DFT results

At the DFT-r2SCAN level, fluorine interstitial (F_i) in amorphous Ga-Zn oxide with Ga:Zn = 1:5 (at a site where it rests at charge -1 as a fluoride ion, with F bonded to Zn at 1.95 Å, Zn at 2.08 Å, Fermi level at the conduction band minimum, against ½F2) (remark: a learned potential made the glass; not checked against measurements; one site in one model) shows a formation energy in charge state -1 of -3.80 eV. According to rev-vdW-DF2, cyclo[C(CHC)CHCHCHCHCH] adsorbed on Ru(0001) (remark: this method missed its lab check) has a formation energy (reference species: CH₄(g), H₂(g)) of 5.90 eV. According to rev-vdW-DF2, CH₃CCHCCH₂ adsorbed on NiSi(111) exposing both Ni and Si atoms (remark: this method missed its lab check) has a formation energy (reference species: CH₄(g), H₂(g)) of 4.01 eV. According to DFT-HSE06, missing O atom near the interface of amorphous SiO₂ with amorphous InGaZnO₄ (1.3 Å into the amorphous InGaZnO4 from interface 1, at a site bonded to 1 Ga + 2 In, Fermi level at the VBM of amorphous InGaZnO4, against O2 molecules) (remark: one site in one model; not converged with the cell's size; not checked against measurements) has a defect formation energy in charge state 0 of 3.62 eV.